Compound & System & Theory & Remark & Result \\
\hline
amorphous InGaZnO4 of low density (5.53 g/cm³) & 24 Zn atoms, defect-free, quenched sample 5 & r2SCAN with semicore states & such values missed their lab check; a learned potential made the glass & mean size of the quadrupole coupling C_Q of ⁶⁷Zn (over all) 25.7 MHz; mean size of the quadrupole coupling C_Q of ⁶⁷Zn (over the 16 bonded to 4 O) 24.3 MHz; mean size of the quadrupole coupling C_Q of ⁶⁷Zn (over the 6 bonded to 5 O) 23.2 MHz \\
amorphous 4:1:1 indium-gallium-zinc oxide & undefected & DFT-r2SCAN & such values missed their lab check; a learned potential made the glass & mean size of the quadrupole coupling C_Q of ⁶⁷Zn (highest of 4 quenched samples) 30.5 MHz; scatter (1σ) of the mean size of the quadrupole coupling C_Q of ⁶⁷Zn (over 4 quenched samples) 4.3 MHz; mean size of the quadrupole coupling C_Q of ⁷¹Ga (mean over 4 quenched samples) 15.8 MHz; mean size of the quadrupole coupling C_Q of ⁷¹Ga (lowest of 4 quenched samples) 13.6 MHz; mean size of the quadrupole coupling C_Q of ⁷¹Ga (highest of 4 quenched samples) 17.5 MHz; scatter (1σ) of the mean size of the quadrupole coupling C_Q of ⁷¹Ga (over 4 quenched samples) 1.6 MHz \\